First-principles data

1. tetragonal Zn₂GeO₄ (I-42d): HSE06 hybrid DFT median optical transition energy E_med 12.19 eV
2. orthorhombic YMn₂PN (Cmcm), (100) facet, 3.6 Å thick: HSE12s (remark: doubtful: this k-mesh is coarse for a metal) work function 3.80 eV
3. cubic Ti₂WAl (Fm-3m), neutral tungsten-on-aluminum antisite, supercell of 32 atoms: r2SCAN meta-GGA (remark: doubtful: the average over energy may be far from the value at the Fermi level itself, and can even change the other way) DOS within ~0.4 eV of E_F 0.782 states/eV per atom
4. tetragonal TiPd₅Cu₂ (I4/mmm), (100) facet, 5.9 Å thick: DFT (PBEsol) work function 4.87 eV
5. CaMnF6 (Fm-3m), Sb substituting for Ca, 1 in 4: LAK total spin magnetic moment of the cell 15 Bohr magnetons, largest atomic spin magnetic moment 3.714 Bohr magnetons
6. monoclinic ordered Cd₀.₂Zn₀.₈Te (Cm): HSE06 hybrid DFT computed largest energy gap near the Fermi level 2.013 eV, computed E_gap (HOMO-LUMO) 2.013 eV
7. cubic VRuCoGa (F-43m), (110) facet, 4.1 Å thick: r2SCAN meta-GGA (remark: doubtful) mean distance to the closest neighbouring atom 2.364 Å, vertical distance between the film's topmost and bottommost nuclei 2.515 Å, minimum nearest-neighbour distance 2.282 Å
8. triclinic Pt₄SSe₅Te₂ (P1), neutral interstitial selenium, 24-atom cell, chemical potentials of the pure elements: r2SCAN meta-GGA (remark: doubtful: it includes the strain energy of another functional's geometry) formation enthalpy 2.16 eV
9. tetragonal VAu₈ (I4/mmm), (110) facet, 6.2 Å thick: PBEsol+DMFT (remark: not the ground state) largest long-lived d-shell local moment in the paramagnetic state 3.166 Bohr magnetons, maximum instantaneous local moment of a d shell 3.361 Bohr magnetons
10. hexagonal ScPtSn (P-62m): DFT (PBEsol) reflectance R at λ = 589 nm 53.67 %, real refractive index (589 nm) 4.343, imaginary refractive index (589 nm) 2.991, real refractive index (193 nm) 1.600, imaginary refractive index (193 nm) 2.408
11. orthorhombic GeO₂ (Ama2), selenium-on-oxygen substitution (site 2 of 3), 1 in every 24 substituted: HSE06 hybrid DFT unit-cell parameter a 8.883 Å, lattice parameter b 9.068 Å, cell parameter along the c axis 5.127 Å, doped-site bond distance d_avg, averaged over the 2 nearest neighbours 2.307 Å, relative variation of the volume per atom 2.550 %
12. tetragonal Ta₄Ru (I4/m), (100) facet, 10.8 Å thick: HSE12s (remark: doubtful: it includes the strain energy of another functional's geometry) surface energy σ 3.04 J/m^2
13. HgAsP (R3m), (11-20) surface, 8.7 Å film: DFT (PBEsol) E_vac − E_VBM 4.64 eV
14. NiCo2Ge2 (P-6m2): r2SCAN meta-GGA (remark: not the ground state) cell volume per atom 12.8 A^3/atom
15. monoclinic MgRuO₄ (P2₁/c): DFT (PBEsol) Debye characteristic temperature from elastic data 609.4 K
16. high-temperature hexagonal BaAl₂O₄, arsenic-on-oxygen substitution (5-fold site), 1 in every 24 substituted: DFT (PBEsol) energy of substitution 7.06 eV
17. monoclinic Sn₂BiSbSe₄S (Cm): DFT (PBEsol) (remark: doubtful: the cell and its end members may not have kept one structure) excess enthalpy over a mechanical mixture of Cm Sn₂BiSbSe₅ and Cm Sn₂BiSbS₅ 9.720 meV atom⁻¹
18. Ni3CuAl4 (Pmmm), Ge substituting for Al (next to 8 Ni), 1 in 16: r²SCAN-L (remark: doubtful: it includes the strain energy of another functional's geometry) energy of substitution 1.38 eV
19. rhombohedral BaIrZnIn (R3m), cadmium-on-zinc substitution, 1 in every 8 substituted: DFT (PBEsol) DOS within ~0.4 eV of E_F 0.588 states/eV per atom
20. orthorhombic CaO₃ (Aea2), (010) facet, 9.1 Å thick: BEEF-vdW E_vac − E_VBM 5.18 eV
21. trigonal TaMoSiC₃ (P3m1), germanium-on-carbon substitution (next to 3 Mo and 1 Ta), 1 in every 12 substituted: PET-OMat-S (machine-learned potential) energy of substitution 0.92 eV
22. In2AlN2As (P3m1): r2SCAN meta-GGA DOS within ~0.4 eV of E_F 0.075 states/eV per atom
23. Y8Si3PTe4 (R-3m), Hf substituting for Y (next to 3 Si and 3 Te), 1 in 16: DFT-LDA DOS within ~0.4 eV of E_F 0.264 states/eV per atom
24. tetragonal AgCu₂Al₂ (P4/mbm), neutral aluminum-on-silver antisite, 40-atom cell, chemical potentials of the pure elements: DFT (PBEsol) formation enthalpy 0.36 eV
25. rhombohedral InGa₆P₃As₄ (R3m), neutral vacant gallium site (site 3 of 6), supercell of 42 atoms: HSE06 hybrid DFT computed largest energy gap near the Fermi level 0.667 eV, computed E_gap (HOMO-LUMO) 0.000 eV
26. rhombohedral ZrTi₆Ge₄ (R-3m): PET-OMat-S (machine-learned potential) arithmetic mean of the Voigt and Reuss shear moduli 53.00 GPa, modulus of elasticity (Hill average) 138.8 GPa, elastic stiffness coefficient c11 195.8 GPa, elastic stiffness coefficient c12 90.14 GPa, elastic stiffness coefficient c13 62.13 GPa, elastic stiffness coefficient c33 280.4 GPa
27. orthorhombic SrCO₃ (Ama2), boron-on-carbon substitution, 1 in every 6 substituted: r2SCAN meta-GGA total spin magnetic moment of the cell 1 Bohr magnetons, largest atomic spin magnetic moment 0.280 Bohr magnetons
28. rhombohedral SnSb₂Te₄ (R-3m), titanium-on-antimony substitution, 1 in every 8 substituted: DFT-LDA total spin magnetic moment of the cell 1 Bohr magnetons, largest atomic spin magnetic moment 0.906 Bohr magnetons
29. A15 Ti₃Ir, antimony-on-titanium substitution, 1 in every 24 substituted: r²SCAN+SOC DOS within ~0.4 eV of E_F 1.156 states/eV per atom
30. InSnBi, (100) film, about 9 Å thick, with Au for the outermost In: HSE06 hybrid DFT computed bandgap 0.00 eV
31. CdZn2S2Se (R3m), (11-20) surface, 9.8 Å film: r2SCAN meta-GGA E_vac − E_VBM 5.98 eV
32. monoclinic CrRu₂ (C2/m), (100) facet, 13.9 Å thick: r²SCAN+rVV10 DOS within ~0.2 eV of E_F 1.040 states/eV per atom